- Dy3Ni6Si2 in Im-3m: r²SCAN plasmonic quality −ε1/ε2 at 633 nm 0.43, sunlight absorbed by an opaque piece 40 %, daylight through a 10 nm film 21 %, mean interband ε2 from 800 to 2500 nm 42
- Nd11Ni4In9 in Cmmm: r²SCAN mean Bader charge (Nd) 1.24 e, mean Bader charge (Ni) -1.17 e, mean Bader charge (In) -0.99 e
- Cs4GeBr6 in R-3c: HSE06 calculated band gap 4.34 eV
- Mn4Ir7Ge6 in Im-3m: r²SCAN states at the Fermi level 0.32 per eV per atom
- K3Li2VF8 in P-3m1: r²SCAN+U site moments (V) 1.53 μB
- Ba3Sr5Cu6Co2O24 in Cm: r²SCAN mean Bader basin volume (Ba) 20.0 Å³, mean Bader basin volume (Sr) 15.1 Å³, mean Bader basin volume (Cu) 7.4 Å³, mean Bader basin volume (Co) 6.7 Å³, mean Bader basin volume (O) 11.6 Å³
- Y2Ir2Cu in C2/c: r²SCAN formation energy -0.68 eV/atom
- Sr3Rh7Ga2 in R-3m: r²SCAN volume 18.2 Å³/atom
- KSr2NpCl8 in P2/m: r²SCAN+U nearest neighbours (Np–Cl) 2.74 Å, nearest neighbours (Sr–Cl) 2.84 Å, nearest neighbours (K–Cl) 3.00 Å
- Ba2Co(PO4)2 in P21/c: r²SCAN+U density 4.54 g/cm³
- InSn2Bi in Fm-3m: r²SCAN+rVV10 electrons per atom (filled shells, In 5s) 1.5, band centre from the Fermi level (filled shells, In 5s) -4.60 eV, electrons per atom (filled shells, In 5p) 1.7, band centre from the Fermi level (filled shells, In 5p) -4.00 eV, electrons per atom (filled shells, Sn 5s) 1.7, band centre from the Fermi level (filled shells, Sn 5s) -6.54 eV
- Cd4Te3Se in P-43m: GW (G0W0@r²SCAN) calculated band gap 1.62 eV